Calculated properties

crystal  system  functional  remark  result
thermal ALD of MoSi2 on Si-terminated hexagonal MoSi2(10-11) from Mo(C6H6)2, then SiH3N(CH3)2  doses: 10 Pa for 2 s then 100 Pa for 10 s, with 5 s purges  a mean-field microkinetic model on optB88-vdW//rev-vdW-DF2 (worse than guessing on published processes)  this model missed its lab check; the model has no sink for the precursor's carbon, so any that stays limits growth; no growth of MoSi2, with solid C favoured; that may be false, as this functional puts deposition too far uphill; the lack of growth may be false, as a ligand can't leave in the model  net areal density of Mo atoms added per cycle at 200 °C 0.00 atoms/nm²; net areal density of Si atoms added per cycle at 200 °C 0.00 atoms/nm²
Mo5Si3 film grown by thermal ALD from successive MoF5, SiHCl3 and H2 exposures, in that order, on Si-terminated Mo5Si3(110)  doses: 10 Pa for 2 s then 100 Pa for 10 s then 100 Pa for 10 s, with 5 s purges  a mean-field microkinetic model on optB88-vdW//rev-vdW-DF2 (worse than guessing on published processes)  this model missed its lab check; growth from the precursor alone may be false; saturation is unsure, as dense layers rebuild the surface; no growth of Mo5Si3; that may be false, as this functional puts deposition too far uphill; a gap in growth may be false, as a full layer can jam in the model  net areal density of Mo atoms added per cycle at 300 °C 0.00 atoms/nm²; net areal density of Si atoms added per cycle at 300 °C 0.00 atoms/nm²
thermal ALD of Mo on Mo(110) from MoCp2Cl2, then Si2H6  doses: 10 Pa for 2 s then 100 Pa for 10 s, with 5 s purges  a mean-field microkinetic model on optB88-vdW//rev-vdW-DF2 (worse than guessing on published processes)  this model missed its lab check; the precursor already loosens a ligand as it lands; the model has no sink for the precursor's carbon, so any that stays limits growth; no growth of Mo, with solid SiC favoured; that may be false, as this functional puts deposition too far uphill  net areal density of Mo atoms added per cycle at 300 °C 0.00 atoms/nm²; net areal density of Mo atoms added per cycle at 400 °C 0.00 atoms/nm²